DFT results

compound & space group & system & theory & result \\
\hline
Bi₃In₄Pb & I4/mcm, no. 140 & (001) surface plane & r²SCAN+rVV10 & γ_surf 0.53 J/m^2 \\
Ba₂BiCsI₂ & P3̄m1, no. 164 & - & r²SCAN+rVV10 & mass density 4.91 g cm⁻³; decomposition energy ΔEd (compound minus competing phases) 17 meV per atom; cohesive energy (E_coh) 3.42 eV/atom \\